Calculated properties

BaTiRuO6 in P312
functional: r²SCAN
electron effective mass m*: 5.60 m_0

monoclinic Sr4Ga(CN2)N3 in P2_1/c
functional: r²SCAN
electron effective mass m*: 0.67 m_0